[r²SCAN] LaTcO3 [Pnma, no. 62]: net spin moment = 0.00 μB/atom